Calculated properties

- tetragonal HZO in #88, (110) face, 7.1 Å film: RPBE ionization potential (IP) 5.6 eV
- orthorhombic AlIn2GaAs2P2 in #35: LDA E_form -0.3 eV/atom